trigonal YGaN2 (yttrium gallium nitride) (P3m1, No. 156) by PBEsol => frequency of the lowest Γ-point optical mode (negative values denote imaginary frequencies) 119.3 1/cm
Ru2P (Fm-3m) by PET-OMat-S (machine-learned potential) => frequency of the lowest Γ-point optical mode (negative values denote imaginary frequencies) 187.8 1/cm
In2GaSbAs2 (Imm2) by SevenNet-0 (machine-learned potential) => frequency of the lowest Γ-point optical mode (negative values denote imaginary frequencies) 56.91 1/cm
Ti2Pt2GeSi (R3m) by MACE-MPA-0 (machine-learned potential) => frequency of the lowest Γ-point optical mode (negative values denote imaginary frequencies) 81.11 1/cm
hexagonal Mg3Cs2N2S (P6/mmm, No. 191) by PET-OMat-S (machine-learned potential) => frequency of the lowest Γ-point optical mode (negative values denote imaginary frequencies) -101.7 1/cm
hexagonal Nb-Mo-Ir compound NbMoIr6 (P-6m2, No. 187) by SevenNet-0 (machine-learned potential) => frequency of the lowest Γ-point optical mode (negative values denote imaginary frequencies) 60.49 1/cm
rhombohedral ScSbSeTe2 (R3m, No. 160) by PBE+D3(BJ) => frequency of the lowest Γ-point optical mode (negative values denote imaginary frequencies) 46.20 1/cm
monoclinic Ga5P3As2 (Cm, No. 8) by GFN1-xTB (tight binding) => frequency of the lowest Γ-point optical mode (negative values denote imaginary frequencies) 61.42 1/cm
SnSe2 (tin(IV) selenide), 2D form by MACE-MPA-0 (machine-learned potential) => frequency of the lowest Γ-point optical mode (negative values denote imaginary frequencies) 111.6 1/cm
trigonal Cd2AsCl (P3m1, No. 156), -3.6% biaxial strain in the (0001) plane by PBE => frequency of the lowest Γ-point optical mode (negative values denote imaginary frequencies) 25.28 1/cm
monoclinic TeCrO6 (Pm, No. 6) by PET-OMAD-S+D3(BJ) (machine-learned potential) => frequency of the lowest Γ-point optical mode (negative values denote imaginary frequencies) 54.33 1/cm
monoclinic WMo3N4 (tungsten molybdenum nitride) (C2/m, No. 12) by PBE => frequency of the lowest Γ-point optical mode (negative values denote imaginary frequencies) 60.34 1/cm